| crystal | space group | system | method | remark | result |
|---|---|---|---|---|---|
| A15 niobium stannide | - | -3% (110) biaxial strain, out-of-plane dimension fixed | optB86b-vdW | doubtful: the cells may differ in a second way, such as a distortion that only some of them made, so their differences needn't come from the stated change | density of states within about 0.2 eV of the Fermi level 1.274 states/eV per atom |
| tetragonal Fe₂NiB (iron nickel boride) | I4̄ | +1% [001] uniaxial strain | BEEF-vdW | - | net moment 1.2 μB per atom |